formula & symmetry & system & functional & remark & isotropic hyperfine coupling constant of ¹⁷⁷Hf [MHz] & ¹⁷⁷Hf anisotropic hyperfine parameter b (A∥ = a + 2b) [MHz] \\
\hline
ordered Hf$_{0.5}$Zr$_{0.5}$O$_{2}$ & Pc, monoclinic & N–Sr defect pair (N$_{O}$–Sr$_{Hf}$), polar orthorhombic phase, Hf and Zr in alternate (001) planes, charge +2, spin 1/2, on the O site with 2 Hf and 1 Zr at a mean 2.11 Å, about C1 symmetry, nucleus: Hf with 7 O at 2.01 to 2.35 Å and 1 N at 2.65 Å, 2.65 Å from the atom with the most spin & PBEsol on HSE06 geometries & the isotropic part lacks core polarization & 3.08 & 0.75 \\
m-HfO$_{2}$ & - & Si–Y defect pair (Si$_{Hf}$–Y$_{Hf}$), charge 0, spin 1/2, about C1 symmetry, nucleus: Hf with 7 O at 2.01 to 2.27 Å, 2.12 Å from the atom with the most spin & r2SCAN on HSE06 geometries & a lower, rearranged state exists; the isotropic part lacks core polarization & -19.2 & 0.75 \\
HfSiO$_{4}$ & I4$_{1}$/amd, tetragonal & Cu on the Hf site, charge 0, spin 3/2, about Cs symmetry, nucleus: Hf with 8 O at 2.08 to 2.27 Å, 3.85 Å from the atom with the most spin & DD-PBE0 on HSE06 geometries & hardly checked against measurements for such a metal; a lower, rearranged state exists; the ground state is unsure; the isotropic part lacks core polarization & -5.80 & -0.16 \\